{"compound": "monoclinic hafnium oxide", "system": "vacancy-Ba pair (V_O–Ba_Hf), charge +1, spin 1/2, on the O site with 3 Hf at a mean 2.08 Å, about C1 symmetry, nucleus: Hf with 7 O at 2.05 to 2.26 Å, 2.25 Å from the atom with the most spin", "method": "DD-PBE0 on HSE06 geometries", "remark": "this charge is never the stable one", "net unpaired spin inside the atomic Voronoi polyhedron [electrons]": -0.007}
{"compound": "α-cristobalite SiO2(101) with 2.4 OSiMe3 and 2.4 OH per nm²", "system": "B atom (in BH3; bonded to 3 H, and to C and Si of the surface) of reacted BH3 (turned into CH6B (with CH3 from the slab, on Si)), coverage 0.61 per nm²", "method": "PBEsol ΔSCF on r²SCAN+rVV10 geometries", "remark": "not checked against measurements; one of several forms of this termination; other products may be lower", "ΔE_B(B 1s) relative to B bound to 3 H in BH3(g) [eV]": -3.94}